First-principles data

formula	space group	functional	result
lanthanum bismuth selenide (La₄BiSe₃)	I4/mmm	r2SCAN+rVV10	mean Bader charge (La) 1.55 e; mean Bader charge (Bi) -1.67 e; mean Bader charge (Se) -1.51 e
CsYVBr6	P312	r2SCAN+U+rVV10	mean Bader charge (Cs) 0.88 e; mean Bader charge (Y) 2.10 e; mean Bader charge (V) 1.36 e; mean Bader charge (Br) -0.72 e
intermetallic TiVRu₂	P4/mmm	r²SCAN	mean Bader charge (Ti) 1.45 e; mean Bader charge (V) 1.09 e; mean Bader charge (Ru) -1.27 e
La15Ge9O	P63mc	r²SCAN	mean Bader charge (La) 1.25 e; mean Bader charge (Ge) -1.89 e; mean Bader charge (O) -1.44 e
Y2HfO5	C2/c	r²SCAN	mean Bader charge (Y) 2.22 e; mean Bader charge (Hf) 2.71 e; mean Bader charge (O) -1.43 e
ordered LaAu₂Ga₀.₅Al₁.₅	P4̄m2	r²SCAN	mean Bader charge (La) 1.61 e; mean Bader charge (Au) -2.06 e; mean Bader charge (Ga) 0.26 e; mean Bader charge (Al) 1.59 e
intermetallic Ca₆MgIn₅	Cmmm	r²SCAN	mean Bader charge (Ca) 1.29 e; mean Bader charge (Mg) -0.09 e; mean Bader charge (In) -1.53 e
SrPd2InSi	P4/nmm	r²SCAN	mean Bader charge (Sr) 1.42 e; mean Bader charge (Pd) -0.93 e; mean Bader charge (In) 0.14 e; mean Bader charge (Si) 0.30 e